Calculations on Zr2AuSb3 (P-4m2, tetragonal) with r2SCAN yield a reflectivity at 450 nm of 45 %, a reflectivity at 550 nm of 42 %, a reflectivity at 633 nm of 50 % and a reflectivity at 650 nm of 52 %.
With r²SCAN+U+rVV10, we obtain for Co3CrO8 (C2/m, monoclinic) a Co 3d electron count per atom (filled states) of 6.9, a DOS-weighted average of E − E_VBM over occupied Co 3d states of -3.81 eV, a Cr 3d electron count per atom (filled states) of 3.9, a DOS-weighted average of E − E_VBM over occupied Cr 3d states of -3.20 eV, an O 2p electron count per atom (filled states) of 4.8 and a DOS-weighted average of E − E_VBM over occupied O 2p states of -3.22 eV.
With r2SCAN, we obtain for CuNiSe4 (C2/m, monoclinic) an ε_2^inter(3 eV) of 8.1 and an ε_2^inter(5 eV) of 3.1.
With r2SCAN, we obtain for ordered Ba0.5Ca0.5AgZn (P-3m1, trigonal) a first-neighbor distance r(Ag–Zn) of 2.69 Å, a first-neighbor distance r(Ca–Zn) of 3.14 Å and a first-neighbor distance r(Ba–Ag) of 3.63 Å.
With r2SCAN, we obtain for La2(CN2)3 (R-3c, rhombohedral) a first-neighbor distance r(C–N) of 1.23 Å and a first-neighbor distance r(La–N) of 2.50 Å.
Calculations on AgInGe2O6 (C2/c, monoclinic) with r2SCAN yield an elastic stiffness C44 of 34.9 GPa, an elastic stiffness C55 of 42.0 GPa, an elastic stiffness C66 of 32.3 GPa, an elastic stiffness C15 of 24.7 GPa, an elastic stiffness C25 of 25.9 GPa and an elastic stiffness C35 of 13.8 GPa.
Calculations on K3PbIn3Br8 (R-3m, rhombohedral) with r²SCAN+rVV10 yield an ab-plane effective electron mass of 0.40 m_e and an electron effective mass along the c axis of 1.1 m_e.
Calculations on Nb2NiPd (P4/mmm) with r2SCAN yield a Nb 4d PDOS at E_F (states/eV/Nb atom) of 0.96, a Ni 3d PDOS at E_F (states/eV/Ni atom) of 0.67 and a Pd 4d PDOS at E_F (states/eV/Pd atom) of 0.36.
Calculations on LaNiPt4 (P6/mmm, hexagonal) with r2SCAN yield a theoretical band gap of 0.0 eV.
Calculations on Zr2Cr3Fe (C2/m) with r2SCAN yield a volume per atom of 16 Å³ per atom.
With r2SCAN, we obtain for K2NaScO3 (Cmme) an effective hole mass parallel to b of 4.2 m_e, a c-axis hole mass m_h,c of 16 m_e and a hole mass along the a-axis of 20 m_e.
Calculations on TiPdIn2 (P4/mmm, tetragonal) with r2SCAN yield a theoretical band gap of 0.0 eV.
Calculations on Zr2VMn3 (R-3m, rhombohedral) with r2SCAN yield an ω_p of 2.41 eV, an rms electron group velocity at E_F of 2.76 ×10⁵ m/s, a λ × ρ_0 of 27.6 ×10⁻¹⁶ Ω m², a minimum unscreened plasma frequency of 2.07 eV, a Drude plasma energy (maximum over directions) of 2.56 eV and a ρλ along the most favorable axis of 26.3 ×10⁻¹⁶ Ω m².
With r2SCAN, we obtain for Hf3C2N (Immm, orthorhombic) an ε_2^inter(3 eV) of 6.9 and an ε_2^inter(5 eV) of 8.2.
Calculations on NaLiCeF6 (P-31c) with r2SCAN yield an absolute value of the nuclear quadrupole coupling constant of lithium of 0.043 MHz, a frequency of the uppermost Li NQR line of 0.022 MHz, an electric field gradient (EFG) V_zz at cerium nuclei of 18.9 ×10²¹ V/m², a quadrupole asymmetry parameter for cerium of 0.00, an electric field gradient (EFG) V_zz at fluorine nuclei of 2.49 ×10²¹ V/m² and a quadrupole asymmetry parameter for fluorine of 0.94.
With r2SCAN, we obtain for SrNiGeSi2 (I4mm, tetragonal) a real part of the relative permittivity at 633 nm of 4.6 and an imaginary part of the dielectric constant at a wavelength of 633 nm of 17.
With r2SCAN, we obtain for TaFe2B2 (I4/mmm, tetragonal) a μ_Fe of 2.16 Bohr magnetons and a μ_B of -0.04 Bohr magnetons.
With r2SCAN, we obtain for LaVFe11 (Imm2, orthorhombic) an electric field gradient (EFG) V_zz at lanthanum nuclei of 9.48 ×10²¹ V/m², a quadrupole asymmetry parameter for lanthanum of 0.40, an absolute value of the nuclear quadrupole coupling constant of lanthanum of 47.2 MHz, a frequency of the uppermost La NQR line of 9.95 MHz, an electric field gradient (EFG) V_zz at vanadium nuclei of -2.42 ×10²¹ V/m² and a quadrupole asymmetry parameter for vanadium of 0.63.
Calculations on Sc5ZrIr6 (Immm, orthorhombic) with r2SCAN yield an ε_2^inter(0.5 eV) of 65, an ε_2^inter(0.75 eV) of 36, an ε_2^inter(1 eV) of 30, an ε_2^inter(1.25 eV) of 31, an ε_2^inter(1.5 eV) of 24 and an ε_2^inter(2 eV) of 12.
Calculations on Co2MnV3(PO4)6 (P1, triclinic) with r²SCAN+U yield an average atomic basin volume of cobalt from Bader analysis of 10.8 Å3, an average atomic basin volume of manganese from Bader analysis of 7.7 Å3, an average atomic basin volume of vanadium from Bader analysis of 7.1 Å3, an average atomic basin volume of phosphorus from Bader analysis of 2.8 Å3 and an average atomic basin volume of oxygen from Bader analysis of 14.9 Å3.
Calculations on Au6GeBi2 (P-3m1, trigonal) with r2SCAN yield an electric field gradient (EFG) V_zz at germanium nuclei of -4.21 ×10²¹ V/m², a quadrupole asymmetry parameter for germanium of 0.00, an absolute value of the nuclear quadrupole coupling constant of germanium of 19.9 MHz, a frequency of the uppermost Ge NQR line of 3.32 MHz, an electric field gradient (EFG) V_zz at bismuth nuclei of 5.84 ×10²¹ V/m² and a quadrupole asymmetry parameter for bismuth of 0.00.
Calculations on NiRu5Ga6 (Immm) with r2SCAN yield a Ni 3d PDOS at E_F (states/eV/Ni atom) of 0.43, a Ru 4d PDOS at E_F (states/eV/Ru atom) of 0.89, a Ga 4s PDOS at E_F (states/eV/Ga atom) of 0.007 and a Ga 4p PDOS at E_F (states/eV/Ga atom) of 0.11.
Calculations on Pt5Zn2Si (Pbam, orthorhombic) with r2SCAN yield an ω_p of 3.31 eV, an rms electron group velocity at E_F of 5.77 ×10⁵ m/s, a λ × ρ_0 of 27.1 ×10⁻¹⁶ Ω m², a minimum unscreened plasma frequency of 2.87 eV, a Drude plasma energy (maximum over directions) of 3.89 eV and a ρλ along the most favorable axis of 20.4 ×10⁻¹⁶ Ω m².
Calculations on ZrPt2Zn3 (P6/mmm, hexagonal) with r2SCAN yield a density of states at the Fermi level of 0.54 per eV per atom.
Calculations on Y2Sc2Ge2O (I4/mmm) with r2SCAN yield a formation energy per atom of -1.6 eV per atom.
Calculations on MgV2O2(BO3) (Pbam, orthorhombic) with r²SCAN+U yield an average Bader charge of Mg of 1.76 e, an average Bader charge of V of 1.73 e, an average Bader charge of B of 2.41 e and an average Bader charge of O of -1.53 e.
With r2SCAN, we obtain for ScFe4Al8 (I4/mmm) a density of states at the Fermi level of 0.45 per eV per atom.
Calculations on Rb2UI2Br4 (C2/m) with r²SCAN+U shifted to the HSE06 gap yield a direct absorption edge (α = 1 μm⁻¹) of 3.03 eV, a theoretical optical absorption onset relative to E_g of 0.14 eV, a direct absorption edge (α = 10 μm⁻¹) of 4.78 eV, a coefficient of direct absorption for 589 nm light of 0.00 per μm and a maximum theoretical PV efficiency for a 0.5-micrometer-thick absorber (direct absorption only) of 2.8 %.
With r²SCAN shifted to the HSE06 gap, we obtain for KNaSmNbO5 (P4/nmm) (remark: 4f levels left out) a direct absorption edge (α = 1 μm⁻¹) of 5.71 eV, a theoretical optical absorption onset relative to E_g of 0.75 eV, a direct absorption edge (α = 10 μm⁻¹) of 5.85 eV, a coefficient of direct absorption for 589 nm light of 0.00 per μm and a maximum theoretical PV efficiency for a 0.5-micrometer-thick absorber (direct absorption only) of 0.0 %.
Calculations on VBrCl3 (P21/m) with r²SCAN+U+rVV10 yield a theoretical band gap of 0.7 eV.
With r²SCAN+rVV10, we obtain for K8PaO6 (R-3) a K 3p electron count per atom (filled states) of 5.9, a K 3p-band center vs. E_F (occupied states) of -14.07 eV, a Pa 6d electron count per atom (filled states) of 1.7, a Pa 6d-band center vs. E_F (occupied states) of -2.74 eV, a Pa 5f electron count per atom (filled states) of 1.5 and a Pa 5f-band center vs. E_F (occupied states) of -1.79 eV.
Calculations on Li3Y2BiSe6 (C2/m) with r2SCAN yield an average atomic basin volume of lithium from Bader analysis of 4.1 Å3, an average atomic basin volume of yttrium from Bader analysis of 15.1 Å3, an average atomic basin volume of bismuth from Bader analysis of 22.6 Å3 and an average atomic basin volume of selenium from Bader analysis of 36.4 Å3.